Simulation summary

OsTe2 (Pa-3); r²SCAN; modulus of elasticity in shear: 98 GPa; modulus of elasticity: 239 GPa